DFT results

[r²SCAN+U] Zn2CoO4 in P4122: vibrational free energy (50 K) = 68 meV/atom, vibrational free energy (100 K) = 67 meV/atom, vibrational free energy (200 K) = 59 meV/atom, vibrational free energy (298 K) = 45 meV/atom, vibrational free energy (600 K) = -37 meV/atom, vibrational free energy (1000 K) = -200 meV/atom
[r²SCAN] RbAgO in I4/mmm, at 300 K: lattice thermal conductivity (a) = 1.9 W/(m K), lattice thermal conductivity (b) = 1.9 W/(m K), lattice thermal conductivity (c) = 2.0 W/(m K)